Cs5O6Pu (No. 12) by r²SCAN+U => site moments (Pu) 1.30 μB
Ba3Rh2Hg2 (C2/m) by r2SCAN meta-GGA => permittivity at 633 nm (ε1) 1.2, permittivity at 633 nm (ε2) 16
Ta2FeRuAs2 (Pm) by r²SCAN shifted to the HSE06 gap => refractive index at 589 nm (along b) 4.96, refractive index at 589 nm (nearly perpendicular to the bc plane) 4.96, refractive index at 589 nm (at 5° from c) 4.98
FeMo6Se8 (No. 1) by r2SCAN meta-GGA => net magnetic moment 0.00 μB per atom